Calculated properties

r2SCAN ΔSCF on r2SCAN+rVV10 geometries gives a C atom (in C2H3O2; bonded to 2 O and C) of reacted acetic acid (split into C2H3O2 (on Zn) and H (on F)) on fluorinated wurtzite ZnO(0001), with 5.6 bridging F per nm² (coverage 0.92 per nm²) (remark: its lab check passed, but had no case like this; the slab has an unscreened polarization field; the slab's own field lowers the top's lines by roughly 0.2 eV against the substrate's; other products may be lower; less sure, as electrons probably drifted into a level that the hole pulls down) a binding energy E_b of the carbon 1s level with respect to the vacuum level of the surface without adsorbates (calibrated to one measured line) of 293.90 eV.

r2SCAN meta-GGA predicts that polar orthorhombic (Pca2_1) HfO2, Gd on 12.5% of cation sites, Si on 6.25% of cation sites, compensating O vacancies on 3.12% of O sites (stress-free, one quasi-random Hf26Gd4Si2O62 cell, lowest unconstrained path found for polarization reversal in 32 formula units) (remark: not checked against measurements; the polar phase is strongly distorted; the path passes a structure below both polar states) has a barrier height for polarization switching of 22.0 meV per formula unit.

PBEsol ΔSCF on r2SCAN+rVV10 geometries predicts that a C atom (in C5H5; bonded to H and 2 C, and to 2 Cu of the surface) of reacted MgCp2 (split into C5H5Mg (on Cu) and C5H5 (on Cu)) on bare Cu(100) surface (coverage 0.99 per nm²) (remark: not checked against measurements; other products may be lower) has a core-level C 1s binding-energy shift (relative to C bonded to H, 2 C and Mg in gaseous MgCp2, after adding the adsorbate-free surface's work function) of -1.06 eV.

r2SCAN+rVV10 predicts that the etch step (*NH)SiF3 + HCl(g) → *NH2 + SiClF3(g) (HCl breaking the last Si-N back bond) on (101)-oriented α-cristobalite SiO2 with 4.9 single surface silanol groups per square nanometer (1.63 nm² cell) (remark: the reference surface relaxed to a lower form) has a change in outward dipole moment per cell after the reaction step and removal of any gaseous product, relative to the surface before the step of 0.20 e Å.

GGA-PBEsol gives the band of the O-H stretch of weakly hydrogen-bonded OH bonded to two La (mixed with the O-H stretch of OH bonded to three La; one mode per cell) on hydroxylated hexagonal La2O3(0001) surface with 10.0 OH/nm² (1.2 nm² cell) (remark: not checked against measurements; one of several forms of this termination; rough, from few k-points) an infrared intensity per cell, sum of the two in-plane polarizations of 8.2 km/mol.

optB88-vdW//rev-vdW-DF2 gives NH3* decomposition to NH2* and H* on the (110) face of molybdenum carrying 1.7 acetylacetonate groups per square nanometer (1.75 nm² cell, acac: acetylacetonate) (remark: the same calculation in rev-vdW-DF2 missed its lab check on clean surfaces' barriers; the search may have missed a lower arrangement of the layer; the clean surface's cell may differ in width) a ΔE_TS relative to the clean surface (gas-phase reference for both) of 0.21 eV.

DFT-LDA predicts that zb-AlN:Ca,Ge with Ca on 4.17% and Ge on 4.17% of cation sites (stress-free, one quasi-random Al44Ca2Ge2N48 cell) (remark: the same calculation in HSE06 missed its lab check) has a computed bandgap (counting any defect levels) of 2.03 eV.

RPBE gives a single In adatom at a close-packed step of Ag(100) (remark: the same calculation in r2SCAN+rVV10 missed its lab check on metal adatoms) an adsorption energy at the step foot, relative to the free atom (negative = bound) of -2.115 eV.

r2SCAN on HSE06 geometries gives gallium-site boron complexed with a gallium monovacancy in zinc blende GaAs (F-43m) (charge 0, spin 3/2, about Cs symmetry, nucleus: As with 4 Ga at 2.45 to 2.47 Å, 7.27 Å from the atom with the most spin, mean of 2 alike) (remark: the ground state is unsure; rough, as it's sensitive to the k-mesh) a quadrupole coupling constant e²qQ/h of ⁷⁵As of 18.8 MHz.

LAK on r2SCAN geometries gives a Zn atom (bonded to 4 O; 2.50 Å from the defect) at interstitial H (charge -1; as a hydroxyl; nearest metals Ga at 2.5 Å, Zn at 2.5 Å, Zn at 2.5 Å, Ga at 3.0 Å and Ga at 3.0 Å) in a-GaZnO (Ga:Zn = 2:1) (remark: such values missed their lab check; a learned potential made the glass; metals trap two of the electrons; includes a lasting rearrangement of the glass) a zinc-67 quadrupolar coupling C_Q of -21.6 MHz.

r2SCAN+rVV10 predicts that the reaction Si-CH3 + CH3OH → Si-OCH3 + CH4 of one molecule with one Si-CH3 bond in methyl-terminated OSG (SiCOH) with Me/Si ≈ 0.33 (Si30C10O55H30 cell) (at one 1.83 Å bond picked for a low product, with the attacked Si bonded to 3 O and 1 C, and the leaving C to 3 H and 1 Si at angles of 110°, 111° and 112° to the bond) (remark: this method missed its lab check on reaction energies; the glass is a bond-switching model) has a reaction Gibbs energy including by-product desorption to the gas phase at 25 °C and 1 bar of each gas of -1.31 eV, a reaction Gibbs energy including by-product desorption to the gas phase at 400 °C and 1 bar of each gas of -1.19 eV and a reaction Gibbs energy including by-product desorption to the gas phase at 900 °C and 1 bar of each gas of -1.03 eV.

LAK on r2SCAN geometries gives an O atom (bonded to 3 In; to 4 In without the defect; 2.75 Å from the defect) at an O vacancy (charge +2; the missing O was bonded to 4 In; nearest metals In at 2.2 Å, In at 2.4 Å, In at 2.7 Å, In at 2.7 Å and In at 3.3 Å) in amorphous In-Ga oxide (In:Ga = 3:1) (remark: such values missed their lab check; a learned potential made the glass; includes a lasting rearrangement of the glass) a C_Q (e²qQ/h) of ¹⁷O of 3.64 MHz.